First-principles data

Mg3TiZn8 in P3m1 was studied in r²SCAN, where its mean Bader basin volume V$_{Bader}$ of Mg equals 6.5 Å³, its mean Bader basin volume V$_{Bader}$ of Ti equals 13.9 Å³ and its mean Bader basin volume V$_{Bader}$ of Zn equals 19.4 Å³. potassium molybdenum oxide (K$_2$Mo$_4$O$_{13}$) in P$\bar{1}$ was studied in r²SCAN, where its mean Bader basin volume V$_{Bader}$ of K equals 20.5 Å³, its mean Bader basin volume V$_{Bader}$ of Mo equals 9.4 Å³ and its mean Bader basin volume V$_{Bader}$ of O equals 15.8 Å³. Within r2SCAN+rVV10, francium potassium silver antimonide (FrK$_2$Ag$_3$Sb$_2$) in R$\bar{3}$m is found to have a mean Bader basin volume V$_{Bader}$ of Fr of 43.1 Å³, a mean Bader basin volume V$_{Bader}$ of K of 22.4 Å³, a mean Bader basin volume V$_{Bader}$ of Ag of 27.9 Å³ and a mean Bader basin volume V$_{Bader}$ of Sb of 43.1 Å³. Within r2SCAN+rVV10, C$_{11}$H$_9$AgCl$_4$N$_2$O$_2$ in P2$_1$ is found to have a mean Bader basin volume V$_{Bader}$ of Ag of 22.1 Å³, a mean Bader basin volume V$_{Bader}$ of C of 8.4 Å³, a mean Bader basin volume V$_{Bader}$ of O of 16.4 Å³, a mean Bader basin volume V$_{Bader}$ of N of 10.6 Å³, a mean Bader basin volume V$_{Bader}$ of H of 6.2 Å³ and a mean Bader basin volume V$_{Bader}$ of Cl of 27.6 Å³.